Simulation summary

DFT (r2SCAN) run on a-InZnO (In:Zn = 2:1), O atom (bonded to 1 In and 3 Zn; 3.74 Å from the defect) at an O vacancy (charge +2; the missing O was bonded to 1 In and 3 Zn; nearest metals Zn at 1.8 Å, Zn at 2.0 Å, In at 2.7 Å, Zn at 2.7 Å and In at 3.3 Å) (remark: not checked against measurements; a learned potential made the glass; without the cell's charged background, about 0.2 eV higher per unit of positive charge; with the core hole its sign may differ) finished: initial-state O 1s core-level binding energy shift relative to the O average in the defect-free film = 0.20 eV, O 1s binding energy shift without final-state effects, relative to the same atom in the absence of the defect = 0.24 eV
r²SCAN with HSE06 band edges run on YAG (Y3Al5O12) in Ia-3d, No. 230, Au-for-Al substitution (Au_Al), 24d Wyckoff site, 4 O neighbors at an average of 1.77 Å, most favourable growth conditions, Δμ_Au = 0 eV and Δμ_Al = -6.85 eV relative to the elemental phases (remark: not checked against measurements) finished: defect formation energy ΔH_D,q (q = +2, E_F = E_V) = 1.26 eV, defect formation energy ΔH_D,q (q = +1, E_F = E_V) = 1.95 eV, defect formation energy ΔH_D,q (q = 0, E_F = E_V) = 3.59 eV, defect formation energy ΔH_D,q (q = -1, E_F = E_V) = 6.56 eV, defect formation energy ΔH_D,q (q = -2, E_F = E_V) = 10.18 eV, formation energy with the Fermi level at midgap = 3.43 eV
rev-vdW-DF2//r²SCAN+rVV10 run on reconstructed clean C54-TiSi2(001) after adsorption of 7.7 Br per nm², reaction Br(g) → Br(surface), 1.57 nm² supercell (remark: not checked against measurements; a rebuilt layer, which a real surface needn't reach) finished: ΔE_r averaged over coverage from 0 to this value = -3.24 eV
DD-PBE0 on HSE06 geometries run on alpha-Al2O3 in R-3c, C on O's site next to La on Al's site, charge +1, spin 1/2, about C1 symmetry, nucleus: Al with 6 O at 1.83 to 2.03 Å, 2.53 Å from the atom with the most spin (remark: this charge is never the stable one; the isotropic part lacks core polarization) finished: ²⁷Al isotropic hyperfine coupling constant = 16.4 MHz, axial part b of the aluminum-27 hyperfine interaction (A∥ = A_iso + 2b) = 1.38 MHz